Computed values

r2SCAN+rVV10 predicts that Ag$_{5}$I$_{4}$Br (space group Immm) has a ρ of 6.92 g/cm³, an energy relative to the most stable decomposition products of 12 meV per atom and an E$_{coh}$ per atom of 2.60 eV/atom.
r2SCAN+U+rVV10 gives CrVTeBr$_{3}$ (space group Pm) an average volume per atom of 26.7 Å3/atom.